Formula	System	Theory	Remark	Mean cation Bader charge in cation plane 1 [e]	Mean cation Bader charge in cation plane 2 [e]	Mean cation Bader charge in cation plane 3 [e]	Mean cation Bader charge in cation plane 4 [e]	Mean cation Bader charge in cation plane 5 [e]	Mean cation Bader charge in cation plane 6 [e]
shorted FeCAP made of (001)-oriented Pca21 HfO₂ and Mo(110) electrodes	8 cation planes thick, bcc Mo strained to fit the film, abrupt single-domain model, polarization counted from cubic fluorite, with 1/2 N added for each outermost cation at its top interface, polarized away from the top interface, planes counted from the interface that the polarization points away from	r²SCAN+rVV10	not checked against measurements	2.57	2.65	2.65	2.65	2.66	2.66
short-circuited TiN(111)/Pca2_1-HfO₂(001)/TiN(111) heterostructure with each electrode terminated by its Ti plane	10 cation planes thick, rock-salt TiN strained to fit the film, abrupt single-domain model, polarization counted from cubic fluorite, planes counted from the interface that the polarization points away from	r²SCAN+rVV10	not checked against measurements	2.18	2.65	2.65	2.66	2.66	2.66
parallel-plate capacitor of wurtzite-type Al₀.₆₇Sc₀.₃₃N(0001) with both Mo(110) plates grounded	8 cation planes thick, ordered alloy with zigzag chains of the rarer cation, bcc Mo strained to fit the film, abrupt single-domain model, polarized from bottom to top, with one N moved from the film's outermost layer into the electrode at the top interface, one per 83 Å², neutral cell, planes counted from the interface that the polarization points away from	r²SCAN+rVV10	not checked against measurements	2.18	2.23	2.23	2.23	2.23	2.23